Calculated properties

[RPBE//rev-vdW-DF2] the reaction NiCp(NO)(g) + 2/3 Si3H8(g) → NiSi2(s) + 2 C2H2(g) + CO(g) + 5/3 H2(g) + NH3(g) (remark: this method missed its lab check, putting depositions too far uphill): reaction energy without zero-point or thermal corrections = 1.10 eV, Δ_rG at 200 °C, p_i = 1 bar for every gas = -1.64 eV, Δ_rG at 300 °C, p_i = 1 bar for every gas = -2.18 eV, Δ_rG at 400 °C, p_i = 1 bar for every gas = -2.72 eV